{"compound": "GeIrF8", "space_group": "Pca21", "method": "r²SCAN+rVV10", "remark": "the magnetic order is undecided", "maximum local magnetic moment [Bohr magnetons]": 0.46, "μ_0M_s [T]": 0.10, "energy of the lowest non-ferromagnetic order relative to the ferromagnetic state [meV per magnetic atom]": 0.0}